Computed values

We ran PBEsol on HSE06 geometries on a substitutional Al impurity neighboring a substitutional Pt impurity in diamond cubic elemental silicon (charge 0, spin 1/2, about C1 symmetry, nucleus: Si with 4 Si at 2.35 to 2.36 Å, 3.77 Å from the atom with the most spin) and found that its Voronoi spin population of the atom is 0.029 electrons.

When the aqueous cleavage of the Si-Si bond of SiH2-SiH2 in the ring SiH2(SiH2)5 (a cluster model of amorphous silicon) by water (extra explicit H2O: 3, medium: pure water, mechanism: associative) is calculated with PBE0-D3(BJ)/SMD//B3LYP-D4 (remark: this method missed its lab check), the effective activation Gibbs energy at 25 °C (maximum rise above the lowest preceding minimum, reactants included) is 122.4 kJ/mol and the log10 of the Eyring rate constant per bond (s⁻¹) in pure water at 25 °C is -8.6.

We ran HSE06 on r2SCAN geometries on an O atom (bonded to 4 In at 2.11 to 2.29 Å) in amorphous indium gallium oxide with an atomic In:Ga ratio of 1:2 (quenched structure 2, no defects) (remark: such values missed their lab check; a learned potential made the glass) and found that its C_Q (e²qQ/h) of ¹⁷O is 2.57 MHz.

When the reaction Hf* + 4 F* + 3 Hhfac(g) → HfF(hfac)3(g) + 3 HF(g) at the added Hf atom (originally bonded to 6 F) on HfF4(100) with one added HfF4 unit (1.52 nm² cell) is calculated with rev-vdW-DF2//r2SCAN+rVV10 (remark: r2SCAN+rVV10 missed its lab check on which materials etch), the total reaction energy per atom removed is 1.13 eV.

We ran r2SCAN on a Ga atom (bonded to 4 O; 3.81 Å from the defect) at interstitial H (charge +1; as a hydroxyl; nearest metals Ga at 2.4 Å, Ga at 2.5 Å, Ga at 2.5 Å, Ga at 2.6 Å and Zn at 2.8 Å) in reduced-density amorphous InGaZnO$_{4}$ (ρ = 5.24 g cm⁻³) (remark: such values missed their lab check; a learned potential made the glass) and found that its C_Q(⁷¹Ga) is 18.6 MHz and its η (EFG) is 0.83.

When the gas-phase dissociative ionization e⁻ + VO(OiPr) → VO + OiPr⁺ (rearranged) + 2 e⁻ is calculated with CCSD(T)//ωB97X-D3(BJ) (remark: not checked against measurements; some of this molecule's thresholds have a large triples correction), the thermochemical onset at 0 K is 9.88 eV.

We ran LAK on r2SCAN geometries on an O atom (bonded to 3 In; 3.06 Å from the defect) at an O vacancy (charge 0; the missing O was bonded to 3 In; nearest metals In at 1.7 Å, In at 2.1 Å, In at 2.3 Å, In at 3.3 Å and In at 4.0 Å) in In$_{2}$O$_{3}$ with an amorphous structure (remark: such values missed their lab check; a learned potential made the glass; the structure isn't a minimum in HSE06; it may ionize in a larger cell) and found that its C_Q (e²qQ/h) of ¹⁷O is 4.39 MHz.

When the reaction Hf(NMe2)4 → Hf(NMe2)3* + NMe2* (Hf(NMe2)4 = tetrakis(dimethylamido)hafnium) at a full inhibitor layer of methanesulfonic acid (bound by MeSO3H → CH3SO3* + ½ H2; 5.7 per nm²), less one molecule per cell, on bare Ru(0001) (1.57 nm² cell, gas at 10 Pa) is calculated with transition-state theory on r2SCAN+rVV10 (remark: not checked against measurements; from a constrained structure, not a true saddle; with estimated vibrations), the log10 A (s⁻¹), reaction from the adsorbed state, 250 °C is 13.1 and the log10 of the forward rate constant from the adsorbed state (s⁻¹) at 250 °C is -34.1.